{"formula": "rutile NbO2", "sg": "P42/mnm, tetragonal", "observed": "NbO2 (I41/a): band gap 0.88 eV", "xc": "HISS", "computed band gap [eV]": 0.0}
{"formula": "SrPdBr6", "sg": "R-3", "xc": "DFT-PBEsol", "remark": "doubtful", "average high-frequency dielectric constant": 7.310, "polarization-averaged long-wavelength refractive index": 2.704}
{"formula": "Al2As3In2P", "sg": "P-4m2, tetragonal", "case": "+1% isotropic strain within the (110) plane", "xc": "PET-MAD-S 1.6+D3(BJ) (machine-learned potential)", "mean atomic volume [Å³/atom]": 25}
{"formula": "BaCa2OSb2Sr", "sg": "I4mm, tetragonal", "xc": "BLYP", "E_form [eV/atom]": -1.8}
{"formula": "NbSiC2", "sg": "P63mc", "xc": "DFT-PBEsol", "mean atomic volume [Å³/atom]": 12}
{"formula": "Bi2CsIn5", "sg": "P3m1, trigonal", "case": "in the CsNa5Bi2 lattice", "xc": "r²SCAN+SOC", "density of states within about 0.2 eV of the Fermi energy [states/eV per atom]": 0.603}
{"formula": "I2Se2Ti", "sg": "C2/m, monoclinic", "xc": "HSE06+D3", "computed band gap [eV]": 1.7}
{"formula": "MoNbTaW", "sg": "Cmm2, orthorhombic", "xc": "DFT-PBEsol", "bulk modulus [GPa]": 247}
{"formula": "Rb4Li4TeSe3", "sg": "I4mm", "xc": "mBEEF", "E_form [eV/atom]": -1.3}
{"formula": "Al2As2Ga2PSb", "sg": "P1, triclinic", "xc": "GFN1-xTB (tight binding)", "mean atomic volume [Å³/atom]": 23}
{"formula": "W4S5Se3", "sg": "P3m1", "case": "at 1.5 GPa", "xc": "r²SCAN+D3(BJ)", "mean atomic volume [Å³/atom]": 18}
{"formula": "Ta2W7", "sg": "P-3m1, trigonal", "xc": "EAM (force field)", "minimum optical phonon frequency ω_min at the Γ point (imaginary modes negative) [1/cm]": 99.14}
{"formula": "MoP4Ta2Ti", "sg": "Pmm2, orthorhombic", "xc": "DFT-PBEsol", "remark": "doubtful", "intrinsic resistivity at 300 K [μΩ-cm]": 34}
{"formula": "CsNaO4Os", "sg": "I-4, tetragonal", "case": "-1.5% (100) biaxial strain, out-of-plane dimension fixed", "xc": "DFT-HSE06", "computed minimum direct band gap [eV]": 2.654}
{"formula": "AuV3", "sg": "Cmmm, orthorhombic", "observed": "AuV3 (A15, Pm-3n): band gap 0 eV (a metal, no gap)", "xc": "LDA (VWN)", "computed band gap [eV]": 0.0}
{"formula": "CoNb2Ru", "sg": "P4/mmm, tetragonal", "xc": "DFT-PBEsol", "mean atomic volume [Å³/atom]": 15}
{"formula": "AuPdTi", "sg": "I4mm, tetragonal", "xc": "HSEsol", "elastic constant C13 [GPa]": 148.4, "elastic constant C33 [GPa]": 315.4, "elastic constant C44 [GPa]": 83.41, "Poisson's ratio from the Hill-averaged bulk and shear moduli": 0.355}
{"formula": "BrGaI2", "sg": "C2/m, monoclinic", "case": "at 3 GPa", "xc": "PET-OMAD-S+D3(BJ) (machine-learned potential)", "mean atomic volume [Å³/atom]": 31}
{"formula": "Ag8CoCu", "sg": "Cmmm, orthorhombic", "xc": "PET-OMat-S (machine-learned potential)", "remark": "not the ground state", "bulk modulus [GPa]": 93}
{"formula": "TiMnRhSi", "sg": "F-43m", "xc": "DFT-HSE06", "computed band gap [eV]": 1.3}
{"formula": "BeOsSi", "sg": "I4mm, tetragonal", "xc": "N12", "CBM effective mass [m₀]": 0.56}
{"formula": "CuS2SeSnY", "sg": "Cc, monoclinic", "xc": "DFT-r2SCAN", "bulk modulus [GPa]": 43}
{"formula": "La3STe2", "sg": "P-3m1, trigonal", "case": "at 4 GPa", "xc": "HISS", "mean atomic volume [Å³/atom]": 29}
{"formula": "Ba2LuO6P", "sg": "Fm-3m, cubic", "xc": "DFT (LDA)", "mh* (harmonic average over directions) [m₀]": 1.783}
{"formula": "L12 MnPt3", "sg": "Pm-3m", "case": "+1% biaxial strain in the (111) plane", "xc": "DFT-PBEsol", "computed band gap [eV]": 0.0}
{"formula": "S4Te2Zr3", "sg": "P3m1, trigonal", "case": "-3% isotropic strain within the (0001) plane", "xc": "LAK", "density of states within about 0.2 eV of the Fermi energy [states/eV per atom]": 0.254}
{"formula": "Ta3HfW2", "sg": "P4/mmm", "xc": "DFT-HSE06", "remark": "without LO-TO splitting", "highest-frequency Γ mode without LO–TO splitting [1/cm]": 191}
{"formula": "pyrite-type N2Si", "case": "+2.4% isotropic strain within the (001) plane", "xc": "DFT-HSE06", "computed band gap [eV]": 6.4}
{"formula": "Cu2LaMg", "sg": "Fm-3m, cubic", "xc": "r²SCAN+SOC", "mean atomic volume [Å³/atom]": 20}
{"formula": "Al3Ga5Se7Te", "sg": "P3m1, trigonal", "case": "-1.5% isotropic strain within the (0001) plane", "xc": "r²SCAN+D3(BJ)", "out-of-plane strain ε⊥ for the (0001) orientation [%]": 0.811}
{"formula": "BrCl2Rb3", "sg": "P-3m1, trigonal", "xc": "HSE06+BSE", "Eb (lowest direct exciton) [eV]": 1.039, "lowest bright exciton energy [eV]": 4.577, "n(589 nm) with excitonic effects": 1.720}
{"formula": "beta-MoB2", "sg": "R-3m", "xc": "DFT-HSE06", "remark": "without LO-TO splitting", "highest-frequency Γ mode without LO–TO splitting [1/cm]": 933}